Computed values

C11H14N2O3 (P1, #1) by r²SCAN with spin–orbit coupling → valence spin splitting 0.00 meV, conduction spin splitting 0.00 meV
CaZrPt2As2 (P6_3/mmc, #194) by DFT (r2SCAN) → interband ε2 (3 eV) 13, interband ε2 (5 eV) 9.8
pseudo-hollandite RbCr5Se8 by DFT (r2SCAN) → magnetisation 0.57 T
Ni2MnPtO8 (P2/m) by r²SCAN+U → states at the Fermi level 0.28 per eV per atom
RbMnP2S7 (C2) by r²SCAN+rVV10 → states at the Fermi level per eV per atom of its element (Mn 3d) 0.31, states at the Fermi level per eV per atom of its element (P 3p) 0.011, states at the Fermi level per eV per atom of its element (S 3p) 0.094
Zr2CoPTe (P6_3/mmc, #194) by DFT (r2SCAN) → wavelength (dip in reflectance) 610 nm, reflectance (dip in reflectance) 42 %
BaMg8Zn4 (I4/mmm, #139) by DFT (r2SCAN) (remark: metallic, and in good metals electrons carry most of the heat) → bulk over shear modulus 1.45, longitudinal sound speed 4.86 km/s, transverse sound speed 2.91 km/s, mean sound speed 3.22 km/s, Debye temperature 346 K, minimum lattice thermal conductivity 0.77 W/(m K)
Cs2LiGdAt6 (Fm-3m) by r²SCAN+rVV10 → nearest neighbours (Li–At) 3.01 Å, nearest neighbours (Gd–At) 3.11 Å, nearest neighbours (Cs–At) 4.32 Å
Bi2NiTcO6 (P2_1/c, #14) by r²SCAN+U → hole mass (at 9° from the normal to the bc plane) 1.1 m_e, hole mass (along b) 2.1 m_e, hole mass (at 9° from c) 5.7 m_e
LaZrSn (P4/nmm) by DFT (r2SCAN) → nearest neighbours (Zr–Sn) 3.08 Å, nearest neighbours (La–Sn) 3.32 Å
zinc pyrovanadate (P-1, #2) by DFT (r2SCAN) → elastic constant (C24) 3.3 GPa, elastic constant (C25) -15.4 GPa, elastic constant (C26) 7.3 GPa, elastic constant (C34) -1.0 GPa, elastic constant (C35) -21.3 GPa, elastic constant (C36) 7.6 GPa
Sr2Fe3Sb(PO4)6 (R3, #146) by r²SCAN+U → effective density of valence states at 300 K 3.9e+20 per cm³, distance to the next valence band of its spin 0.03 eV, distance to the valence top of the other spin 0.18 eV
Cs3HF2 (P-3m1) by r²SCAN+rVV10 shifted to the HSE06 gap → onset of direct absorption at 1 per μm 4.72 eV, calculated onset above band gap 0.43 eV, onset of direct absorption at 10 per μm 4.97 eV, direct absorption at 589 nm 0.00 per μm, efficiency of an ideal solar cell 0.5 μm thick by direct absorption 0.0 %
Gd2NF3 (Ibam) by DFT (r2SCAN) → electrons per atom (filled shells, F 2p) 5.6, band centre from the valence band top (filled shells, F 2p) -5.16 eV
YZnAlGe2 (P3m1) by DFT (r2SCAN) → field gradient Vzz (Al) -0.54 ×10²¹ V/m², field gradient's asymmetry (Al) 0.00, quadrupole coupling size (Al) 1.92 MHz, highest NQR line (Al) 0.577 MHz
Ba2AlTe3O12 (R-3m, #166) by DFT (r2SCAN) → mean Bader basin volume (Ba) 28.1 Å³, mean Bader basin volume (Al) 3.2 Å³, mean Bader basin volume (Te) 9.3 Å³, mean Bader basin volume (O) 14.4 Å³
UHTe2 (R3m, #160) by r²SCAN+rVV10 → electron mass (in the ab plane) 2.3 m_e, electron mass (along c) 25 m_e
LaAgO3 (Pbcm) by DFT (r2SCAN) → gap slope with pressure 10.5 meV/GPa, calculated gap slope with log volume -1.14 eV, calculated least direct gap slope with log volume -1.14 eV, hydrostatic bulk modulus 109 GPa
CsIn(HPO4)2 (P2_1/c, #14) by DFT (r2SCAN) → mean Bader charge (Cs) 0.91 e, mean Bader charge (In) 2.14 e, mean Bader charge (H) 0.65 e, mean Bader charge (P) 3.88 e, mean Bader charge (O) -1.51 e
Sr5Pu3O12 (P-62m, #189) by DFT (r2SCAN) → volume 15.7 Å³/atom
YRu4P3 (P4/mmm, #123) by DFT (r2SCAN) → electrons per atom (filled shells, Y 4d) 2.1, band centre from the Fermi level (filled shells, Y 4d) -3.13 eV, electrons per atom (filled shells, Ru 4d) 7.4, band centre from the Fermi level (filled shells, Ru 4d) -2.66 eV, electrons per atom (filled shells, P 3p) 3.3, band centre from the Fermi level (filled shells, P 3p) -5.25 eV
InGaSnO5 (P2/m, #10) by DFT (r2SCAN) → shear modulus 64.5 GPa, Young's modulus 170 GPa, Poisson ratio 0.32, density 6.20 g/cm³, hydrostatic bulk modulus 151 GPa, universal anisotropy index 0.73
fcc elemental gadolinium by DFT (r2SCAN) → mean Bader charge (Gd) 0.00 e
K4NpPu3S8 (R-3m) by r²SCAN+rVV10 → electrons per atom (filled shells, Pu 5f) 5.3, band centre from the valence band top (filled shells, Pu 5f) -0.80 eV, electrons per atom (filled shells, S 3p) 4.7, band centre from the valence band top (filled shells, S 3p) -3.03 eV